Computed values

Compound & System & Theory & Remark & Binding energy (positive if bound) relative to 2 separate atoms of interstitial H 4.9 Å into the GaN (Fermi level at the VBM of GaN) [eV] & Binding energy (positive if bound) relative to 2 separate atoms of interstitial H 4.9 Å into the GaN (Fermi level at mid-gap of GaN) [eV] \\
\hline
(V_N + 2H) defect near the interface of Si₃N₄ on the polar surfaces of GaN & 6.0 Å into the GaN from interface 2, the N face, (000-1), of GaN against Si3N4 & HSE & one site in one model; its depth differs with its charge; not checked against measurements & -0.37 & 0.27 \\